Ca2Nb2O7 (space group Cmc21) by r²SCAN (remark: has imaginary modes) -> most negative vibrational frequency of the lattice -104 cm^-1, phonon cutoff frequency 900 cm^-1, highest zone-center longitudinal optical phonon frequency 900 cm^-1
Bi6MoO12 (space group R-3, #148) by r²SCAN -> Fröhlich α (electrons) 2.28, conduction-band polaron binding energy 132 meV, polaron effective mass m*_p (electron) 1.6 m_0, hole Fröhlich coupling constant 2.49, binding energy E_pol of a hole polaron 147 meV, hole polaron effective mass 2.1 m_0